Simulation summary

optB86b-vdW run on tetragonal AuSn4(110) surface (space group I41/a), 8.8 Å film finished: calculated band gap E_g = 0.00 eV
HSE run on MgZrN2 (space group Pnma) finished: calculated band gap E_g = 2.45 eV
vdW-DF2 run on trigonal MnNi3Ga2(10-10) surface (space group P-3m1), 10.5 Å film finished: calculated band gap E_g = 0.00 eV
HISS run on Cs2Se (space group Fdd2) finished: calculated band gap E_g = 3.14 eV